First-principles data

Formula & Space group & System & Functional & Remark & Result \\
\hline
BiSc$_{2}$Se$_{5}$ & #12 & - & r²SCAN+rVV10 & - & mass per unit volume 5.64 g/cm³; E$_{hull}$ (compound itself excluded from the hull) 67 meV/atom; cohesive energy per atom 4.37 eV/atom \\
HfFe$_{3}$Ag$_{2}$As$_{4}$ & #166 & - & r²SCAN+rVV10 & the magnetic order is undecided & magnetic moment 0.64 μ_B/atom \\
W6Ge & P4/nmm & - & r2SCAN & - & volume per atom 16.1 A^3/atom \\
β-calcium tetraborate & - & - & HSE06 & - & calculated minimum direct energy gap 8.93 eV \\
Pt4Ge5 & P21/m & - & r2SCAN & - & magnetic moment 0.00 μ_B/atom \\
rhombohedral LiNO3 & #167 & - & G0W0 from r²SCAN & - & lowest direct QP gap from one-shot GW starting from r2SCAN 7.77 eV; energy of the minimum direct gap above E$_{g}$ in r²SCAN-based G₀W₀ 0.42 eV \\
Cs$_{2}$MnGaO$_{4}$(OH)$_{4}$ & #1 & nonmagnetic calculation & r²SCAN+rVV10 & - & heat of formation -1.53 eV/atom \\
CuFe$_{3}$O$_{5}$ & #189 & - & r²SCAN+U & - & K$_{0}$ 95 GPa \\